Computed values

formula; symmetry; system; lab value; method; remark; E_vac − E_CBM [eV]
ordered CdS0.2Te0.8; I-4m2, No. 119; (100)-oriented surface, slab thickness = 4.5 Å; -; HLE16; -; 4.25
Sr2CoPtO6; I4/m, No. 87; (100)-oriented surface, slab thickness = 5.2 Å; -; HSE; doubtful; 5.23
MgHN; Ama2; (110) surface, 7.0 Å film; -; rev-vdW-DF2; -; 2.73
ordered Mg0.2Hg0.8Se0.2Te0.8; Imm2, No. 44; (100)-oriented surface, slab thickness = 4.6 Å; -; r²SCAN; -; 3.68
BeZnGe2As4; I-4; (100) surface, 8.3 Å film; -; r²SCAN; -; 4.66
La2WN4; Fddd, No. 70; (001)-oriented surface, slab thickness = 16.4 Å; -; r2SCAN+SOC; -; 3.55
ThP2S6; P4_2/m, No. 84; (101)-oriented surface, slab thickness = 11.3 Å; -; HSE; -; 4.00
CaZnO2; P3_121, No. 152; (10-10)-oriented surface, slab thickness = 6.3 Å; -; EV93; -; 2.13
PbSn2SSe2; I4/mmm, No. 139; (110)-oriented surface, slab thickness = 8.9 Å; -; DFT-LDA; -; 3.98
MgZn2SSe2; Imm2, No. 44; (100)-oriented surface, slab thickness = 9.9 Å; -; r²SCAN; -; 3.36
AcFBrI; R3m, No. 160; sheet, 1-layer-thick film; -; HSEsol; doubtful; 2.80
Pb4SnTe5; I4/mmm; (100) surface, 9.1 Å film; -; HSE; -; 3.70
ordered Cd0.8Hg0.2S0.8Se0.2; R3m, No. 160; (11-20)-oriented surface, slab thickness = 4.2 Å; -; r2SCAN+D3(BJ); -; 3.86
Sc2Te3; Fddd, No. 70; (001)-oriented surface, slab thickness = 6.1 Å; -; DFT-LDA; -; 4.52
Cs2SnCl6; P-3m1, No. 164; (10-10)-oriented surface, slab thickness = 12.5 Å; -; GGA-PBEsol; -; 3.59
ordered Hg0.5Zn0.5Se0.25Te0.75; P3m1, No. 156; (11-20)-oriented surface, slab thickness = 4.4 Å; -; EV93; -; 3.10
Ac2S2Te; P-3m1; (11-20) surface, 7.3 Å film; -; HSE; -; 2.22
InAsS3; -; P_As in a sheet, 1 of 4 replaced; -; DFT-LDA; -; 5.22
Sc2S3; Fddd, No. 70; (100)-oriented surface, slab thickness = 3.7 Å; -; DFT-LDA; -; 4.49
ordered In0.5GaAl0.5O3; C2/c, No. 15; (001)-oriented surface, slab thickness = 5.2 Å; -; r²SCAN; -; 4.92
ordered Mg0.5Cd0.5S; P-4m2, No. 115; (100)-oriented surface, slab thickness = 14.2 Å; -; HSE; -; 3.60
wurtzite InN; P63mc; (10-10) surface, 9.2 Å film; InN (P63mc): electron affinity 5.8 eV; HSE; -; 4.67
MoSSe; Pnnm, No. 58; sheet, 2L; -; DFT-LDA; -; 4.26
ordered In0.4Ga0.6As0.6Sb0.4; Cm, No. 8; (010)-oriented surface, slab thickness = 4.2 Å; -; HSE; -; 3.53